Calculated properties

| compound | space group | system | functional | remark | result |
|---|---|---|---|---|---|
| trigonal VS<sub>2</sub> | P-3m1, no. 164 | - | HSE06+D3(BJ) | - | density of states within about 0.4 eV of the Fermi level 0.436 states/eV per atom |
| orthorhombic MoP | Pnma, no. 62 | - | AM05 | doubtful: the average over energy may be far from the value at the Fermi level itself, and can even change the other way | density of states within about 0.4 eV of the Fermi level 0.589 states/eV per atom |
| hexagonal CrMoP<sub>2</sub> | P-6m2, no. 187 | (2+2) SL | r2SCAN+rVV10 | - | density of states within about 0.4 eV of the Fermi level 0.506 states/eV per atom |
| orthorhombic PdPtB | Pmn2<sub>1</sub>, no. 31 | (1+1) SL | N12-SX | - | density of states within about 0.4 eV of the Fermi level 0.199 states/eV per atom |
| rhombohedral ordered Mg<sub>2</sub>Zn<sub>1.5</sub>Cd<sub>1.5</sub>Co | R-3m, no. 166 | (2+2) SL | DFT-r2SCAN | - | density of states within about 0.4 eV of the Fermi level 0.434 states/eV per atom; spin polarisation near the Fermi level -45.04 % |
| ScRuGa | Imma | - | MS-PBEl | - | density of states within about 0.4 eV of the Fermi level 0.713 states/eV per atom |
| monoclinic ZrSnS<sub>2</sub>Se<sub>2</sub> | Cm, no. 8 | - | r2SCAN+D3(BJ) | - | density of states within about 0.4 eV of the Fermi level 0.149 states/eV per atom |
| orthorhombic ordered Mg<sub>0.5</sub>Cd<sub>0.5</sub>Te | Pmmn, no. 59 | (4+4) SL | DFT-r2SCAN | - | density of states within about 0.4 eV of the Fermi level 0.307 states/eV per atom |
| SrCaMg2Cu4 | P4/mmm | 2 + 2 superlattice | DFT (LDA) | - | density of states within about 0.4 eV of the Fermi level 0.426 states/eV per atom |
| monoclinic Ti<sub>4</sub>CrWAl<sub>2</sub>Ga<sub>2</sub> | P2/m, no. 10 | (2+2) SL | DFT (LDA) | - | density of states within about 0.4 eV of the Fermi level 0.724 states/eV per atom; spin polarisation near the Fermi level -16.00 %; largest spin moment on one atom 2.600 μB |
| BaSrHgSn | P4/mmm | 1 + 1 superlattice | MS-PBEl | - | density of states within about 0.4 eV of the Fermi level 0.546 states/eV per atom |
| orthorhombic CuNiAlB<sub>2</sub> | Cmmm, no. 65 | (1+1) SL | DFT-r2SCAN | - | density of states within about 0.4 eV of the Fermi level 0.260 states/eV per atom |
| cubic NdCd | Pm-3m, no. 221 | - | DFT-PBEsol | - | density of states within about 0.4 eV of the Fermi level 3.642 states/eV per atom; spin polarisation near the Fermi level 82.01 %; largest spin moment on one atom 3.263 μB |
| LaYCd6 | P4/nmm | 2 + 2 superlattice | HISS | doubtful: the k-mesh, or the interpolation on it, may be too coarse | density of states within about 0.4 eV of the Fermi level 0.291 states/eV per atom |
| tetragonal Ni<sub>2</sub>PdPtSi<sub>2</sub> | P4mm, no. 99 | (1+1) SL | DFT-r2SCAN | - | density of states within about 0.4 eV of the Fermi level 0.186 states/eV per atom |
| tetragonal ordered ScPtPdZn<sub>0.5</sub>Cd<sub>0.5</sub> | P-4m2, no. 115 | (2+2) SL | vdW-DF-cx | - | density of states within about 0.4 eV of the Fermi level 0.449 states/eV per atom |
| TiFe2Al | P4/mmm | - | WC | - | density of states within about 0.4 eV of the Fermi level 1.132 states/eV per atom; spin polarisation near the Fermi level -29.59 %; largest spin moment on one atom 0.314 μB |
| orthorhombic MnFeIr<sub>4</sub>Co<sub>2</sub> | Pmmm, no. 47 | (2+2) SL | DFT-HSE06 | not the ground state | density of states within about 0.4 eV of the Fermi level 0.622 states/eV per atom; spin polarisation near the Fermi level 18.78 %; largest spin moment on one atom 3.613 μB |
| MoW | P4/mmm | 3 + 3 superlattice | TPSS | - | density of states within about 0.4 eV of the Fermi level 0.577 states/eV per atom |
| orthorhombic Cu<sub>5</sub>Pt<sub>5</sub>InPb | Pmm2, no. 25 | (2+2) SL | DFT-HSE06 | - | density of states within about 0.4 eV of the Fermi level 0.310 states/eV per atom |
| MnPd2Pt2Ni3 | P4/nmm | 2 + 2 superlattice | DFT-r2SCAN | - | density of states within about 0.4 eV of the Fermi level 0.873 states/eV per atom; spin polarisation near the Fermi level -51.99 %; largest spin moment on one atom 3.900 μB |
| orthorhombic NbNiGe | Pnma, no. 62 | - | DFT-PBEsol | - | density of states within about 0.4 eV of the Fermi level 0.615 states/eV per atom |
| orthorhombic Ir<sub>2</sub>GaGe | Pmc2<sub>1</sub>, no. 26 | (1+1) SL | MS-B86bl | - | density of states within about 0.4 eV of the Fermi level 0.324 states/eV per atom |
| MnCr | P4/nmm | 2 + 2 superlattice | DFT-r2SCAN | - | density of states within about 0.4 eV of the Fermi level 1.176 states/eV per atom |